HSE06 hybrid DFT predicts that the (100) face of tetragonal CuPd<sub>2</sub>Zr (I4/mmm, #139) (slab thickness = 3.9 Å) has a computed E<sub>g</sub> of 0.00 eV. r2SCAN+SOC predicts that the (110) face of tetragonal Rh<sub>5</sub>SiZn<sub>4</sub> (P4/mmm, #123) (slab thickness = 8.3 Å) has an electron work function of 4.79 eV.